WC gives BaF$_{6}$Ge (space group R-3m) (biaxially strained by +2.4% in the (0001) plane, cell otherwise fixed) a total energy per atom referenced to zero strain of 5.555 meV atom⁻¹ and an average in-plane stress (tensile positive) of 2.408 GPa.
r2SCAN gives Ba$_{2}$Cu$_{3}$LuO$_{6}$ (space group P4/mmm) (biaxially strained by -2.4% in the (001) plane, cell otherwise fixed) (remark: doubtful) a total energy per atom referenced to zero strain of 19.72 meV atom⁻¹.
HSE06 predicts that MoSi$_{4}$W (space group P2) (+3% biaxial strain parallel to (001)) (remark: doubtful: it includes the strain energy of another functional's geometry) has a total energy per atom referenced to zero strain of 25.53 meV atom⁻¹.
PBE predicts that MoO$_{9}$W$_{2}$ (space group Cmmm) (biaxially strained by +3.6% in the (001) plane, cell otherwise fixed) has a total energy per atom referenced to zero strain of 49.44 meV atom⁻¹ and an average in-plane stress (tensile positive) of 13.61 GPa.